- HfTiMn4 [F-43m]: DFT (PBEsol) electronic DOS in a window of about ±0.4 eV centered on the Fermi energy 1.213 states/eV per atom, spin polarization around the Fermi energy 22.48 %, largest local spin magnetic moment μ_spin 0.682 μ_B
- orthorhombic FrRb4H5 (francium rubidium hydride) [Immm, #71], (100) slab, 4.2 Å film: MVS ionization energy 3.46 eV